crystal & case & theory & remark & thermochemical threshold energy at 0 K [eV] \\
\hline
the gas-phase dissociative electron attachment e⁻ + V(tBu)Cl3 → VCl3 + tBu⁻ & - & r²SCAN-D4//ωB97X-D3(BJ) & not checked against measurements & 1.96 \\
gas-phase dissociative electron attachment e⁻ + Zr(SiMe3)(OMe)3 → Zr(OMe)3 + SiMe3⁻ & - & ωB97M-V//ωB97X-D3(BJ) & not checked against measurements & 1.65 \\
the gas-phase ion-pair formation e⁻ + TaMeCl4 → TaMeCl3⁺ + Cl⁻ + e⁻ & - & CCSD(T)//ωB97X-D3(BJ) & not checked against measurements & 7.13 \\
the gas-phase dissociative ionization e⁻ + Co(EtCp)F → CoF⁺ + EtCp + 2 e⁻ & - & B2GP-PLYP-D3(BJ)//ωB97X-D3(BJ) & not checked against measurements & 12.16 \\
the gas-phase dissociative ionization e⁻ + SbMe2(NEtMe) → SbMe2 + NEtMe⁺ (rearranged) + 2 e⁻ & - & B2GP-PLYP-D3(BJ)//ωB97X-D3(BJ) & not checked against measurements & 7.40 \\
gas-phase dissociative ionization e⁻ + Ni(dmae)2 → Ni(dmae) + dmae⁺ (rearranged) + 2 e⁻ & dmae: 2-dimethylaminoethoxo & r²SCAN-D4//ωB97X-D3(BJ) & not checked against measurements & 9.52 \\
the gas-phase dissociative ionization e⁻ + Sc(NMe2)3 → Sc(NMe2)2⁺ + NMe2 + 2 e⁻ & - & ωB97M-V//ωB97X-D3(BJ) & not checked against measurements & 9.02 \\
gas-phase dissociative ionization e⁻ + PdCl2(tmeda) → PdCl2 + tmeda⁺ + 2 e⁻ & tmeda: tetramethylethylenediamine & PBE0-D3(BJ)//ωB97X-D3(BJ) & not checked against measurements & 9.84 \\
the gas-phase dissociative electron attachment e⁻ + WOCl4(py) → WOCl3(py)⁻ + Cl & py: pyridine & PBE0-D3(BJ)//ωB97X-D3(BJ) & not checked against measurements & 0.45 \\
gas-phase dissociative ionization e⁻ + ZnMe(SiMe3) → ZnMe + SiMe3⁺ + 2 e⁻ & - & CCSD(T)//ωB97X-D3(BJ) & not checked against measurements & 9.27 \\
fragmentation of an isolated LaCl$_3$(CO) molecule into LaCl$_3$⁻ and CO upon electron attachment & - & B2GP-PLYP-D3(BJ)//ωB97X-D3(BJ) & not checked against measurements & -0.93 \\
gas-phase dissociative ionization e⁻ + PdH(hfac) → Pd(hfac) + H⁺ + 2 e⁻ & hfac: hexafluoroacetylacetonato & B2GP-PLYP-D3(BJ)//ωB97X-D3(BJ) & not checked against measurements & 15.69 \\
gas-phase DI process e⁻ + TaCl$_4$(NiPr$_2$) → 2e⁻ + TaCl$_4$⁺ + NiPr$_2$ & - & PBE0-D3(BJ)//ωB97X-D3(BJ) & not checked against measurements & 10.35 \\
gas-phase ion-pair formation e⁻ + Mg(SiMe3)Cl → Mg(SiMe3)⁺ + Cl⁻ + e⁻ & - & PBE0-D3(BJ)//ωB97X-D3(BJ) & not checked against measurements & 7.04 \\
gas-phase dissociative electron attachment e⁻ + Rh(acac) → Rh + acac⁻ & acac: acetylacetonato & CCSD(T)//ωB97X-D3(BJ) & not checked against measurements; a ground state's spin is unsure; an atom's spin-orbit lowering may be too small & 0.60 \\
electron-impact dissociative attachment of GeF$_4$(OH$_2$) gas forming GeF$_3$(OH$_2$) and F⁻ & - & CCSD(T)//ωB97X-D3(BJ) & not checked against measurements & 2.03 \\
gas-phase dissociative electron attachment e⁻ + Ta(NEt)F3 → TaF3 + NEt⁻ & - & CCSD(T)//ωB97X-D3(BJ) & not checked against measurements; spin-contaminated & 5.65 \\
gas-phase dissociative ionization e⁻ + Hf(NMe2)(OEt) → Hf(NMe2)⁺ + OEt + 2 e⁻ & - & CCSD(T)//ωB97X-D3(BJ) & not checked against measurements; spin-contaminated; a structure keeps a stray imaginary mode & 11.22 \\
reaction VCl$_3$(NiPr$_2$)(g) + e⁻ → VCl$_2$(NiPr$_2$)⁺(g, rearranged) + Cl⁻(g) + e⁻ & - & B2GP-PLYP-D3(BJ)//ωB97X-D3(BJ) & not checked against measurements; spin-contaminated; a ground state's spin is unsure; an electronic state is unsure & 7.60 \\
gas-phase electron-impact dissociative ionization MoO$_2$Cl$_2$(OH$_2$) + e⁻ → Cl⁺ + MoO$_2$Cl(OH$_2$) + 2e⁻ & - & CCSD(T)//ωB97X-D3(BJ) & not checked against measurements; some of this molecule's thresholds have a large triples correction & 16.51 \\
gas-phase dissociative ionization GaCl$_2$(hmds) + e⁻ → GaCl$_2$ + hmds⁺ (rearranged) + 2 e⁻ & hmds: bis(trimethylsilyl)amido & r²SCAN-D4//ωB97X-D3(BJ) & not checked against measurements & 9.47 \\
the gas-phase dissociative electron attachment e⁻ + MgCp(SiH3) → MgCp⁻ + SiH3 & - & B2GP-PLYP-D3(BJ)//ωB97X-D3(BJ) & not checked against measurements & 1.65 \\
gas-phase ion-pair formation e⁻ + Ti(NMe2)(OH) → Ti(OH)⁻ + NMe2⁺ (rearranged) + e⁻ & - & r²SCAN-D4//ωB97X-D3(BJ) & not checked against measurements & 8.94 \\
gas-phase dissociative ionization e⁻ + In(NMe2)3 → In(NMe2)2 + NMe2⁺ (rearranged) + 2 e⁻ & - & ωB97M-V//ωB97X-D3(BJ) & not checked against measurements & 8.13 \\